DFT results

Formula	Symmetry	System	Functional	Result
Sr-Ni-Ru-Ga compound SrNiRuGa₂	I-4m2	-	r²SCAN	bare plasma frequency ω_pl 2.33 eV; r.m.s. Fermi speed 3.66 ×10⁵ m/s; product of resistivity and mean free path 35.7 ×10⁻¹⁶ Ω m²; min. plasma freq. 1.26 eV; maximum plasma energy ħω_p 2.72 eV; resistivity × MFP along the best axis 27.5 ×10⁻¹⁶ Ω m²
yttrium platinum copper germanide (Y₂PtCu₃Ge₄)	P-4m2	-	r²SCAN	incompressibility 116 GPa
calcium copper silicide (Ca₂CuSi)	P2₁/m	-	r²SCAN	N(E_F) 0.45 per eV per atom
copper cobalt plutonium oxide (CuCoPu₂O₈)	Cmmm	-	r2SCAN+U	c-axis hole mass m_h,c 2.0 m_0; hole effective mass along the a axis 3.2 m_0
lanthanum titanium oxide (LaTi₁₁O₂₀)	P-1	-	r2SCAN+U	EFG V_zz (La) 8.90 ×10²¹ V/m²; EFG asymmetry parameter η at the La site 0.96; magnitude of e²qQ/h at the La site 44.3 MHz; highest nuclear quadrupole resonance frequency of lanthanum 8.56 MHz
C₃H₄BN₂Cl₃	P-1	-	r2SCAN+rVV10	shortest H–N distance 1.02 Å; shortest C–H distance 1.07 Å; shortest C–N distance 1.33 Å; shortest B–N distance 1.54 Å; shortest B–Cl distance 1.85 Å
Sc-Mn-Ga-Sn compound ScMn₆GaSn₅	P-6m2	-	r²SCAN	scandium 3d density of states at the Fermi energy per eV per scandium atom 1.12; manganese 3d density of states at the Fermi energy per eV per manganese atom 0.77; gallium 4s density of states at the Fermi energy per eV per gallium atom 0.038; gallium 4p density of states at the Fermi energy per eV per gallium atom 0.17; tin 5s density of states at the Fermi energy per eV per tin atom 0.031; tin 5p density of states at the Fermi energy per eV per tin atom 0.26
ScTiCo	P4/nmm	-	r²SCAN	spectral position of the reflectivity minimum 520 nm; reflectance R(λ_dip) 41 %
La-Ru-Sn compound LaRuSn₂	Cmcm	119Sn Mössbauer effect	r²SCAN	tin isomer shift referenced to SnO₂ or CaSnO₃ 1.81 mm/s; ΔE_Q(Sn) -1.33 mm/s; EFG V_zz (Sn) 15.9 ×10²¹ V/m²; EFG asymmetry parameter η at the Sn site 0.25
Ba-Cu-Bi compound BaCuBi₂	Cmcm	-	r2SCAN+rVV10	bare plasma frequency ω_pl 4.54 eV; r.m.s. Fermi speed 8.41 ×10⁵ m/s; product of resistivity and mean free path 21.7 ×10⁻¹⁶ Ω m²; min. plasma freq. 1.60 eV; maximum plasma energy ħω_p 6.13 eV; resistivity × MFP along the best axis 12.5 ×10⁻¹⁶ Ω m²
Ca3IrN3	Cmcm	-	r²SCAN	perceptual lightness L* 49; color coordinate a* 8; CIELAB b* (+ yellow, − blue) -9; C* value in CIELAB color space 13
Ba2YbOsO6	Fm-3m	-	r²SCAN	total magnetic moment per atom 0.00 μB/atom